Calculations on SrPb2Te3 in P-3m1, no. 164 with DFT-HSE06 yield a B_0 of 39 GPa.

Calculations on Mn2Al3Ga3 in P2/m, no. 10 with PET-OMat-S (machine-learned potential) yield a B_0 of 107 GPa.

Calculations on BeZnGe2N4 in Ama2 with PET-OMAD-S (machine-learned potential) yield a B_0 of 181 GPa.

Calculations on MgTiRh4Zn2 in I-4m2 with PET-OMat-S (machine-learned potential) yield a B_0 of 162 GPa.

With DFT-HSE06, we obtain for CdScPS in R3m, no. 160 a B_0 of 63 GPa.

With DFT-r2SCAN, we obtain for HfW2N in P4/nmm, no. 129 a B_0 of 289 GPa.

With PET-OMat-S (machine-learned potential), we obtain for LuRu in Pm-3m, no. 221 a B_0 of 123 GPa.

With DFT-PBEsol, we obtain for La12Pb3Al in P4/mmm, no. 123 a B_0 of 45 GPa.